| Compound | Space group | Method | Magnetic moment per atom [Bohr magnetons per atom] |
|---|---|---|---|
| monoclinic NiTa$_{2}$Te$_{3}$ | P2$_{1}$/m | r²SCAN+rVV10 | 0.00 |